Compound  Space group  System  Functional  Principal component of the electric field gradient at the titanium nucleus [10²¹ V/m²]  Field-gradient asymmetry (Vxx − Vyy)/Vzz at the Ti nucleus  Nuclear quadrupole coupling constant (NQCC) of titanium-49 [MHz]  Frequency of ⁴⁹Ti's highest NQR line [MHz]
Ba₂TiTaS₆ (barium titanium tantalum sulfide)  P3̄m1  element: Ti  r2SCAN+rVV10 with spin-orbit coupling  -5.19  0.00  31.02  6.65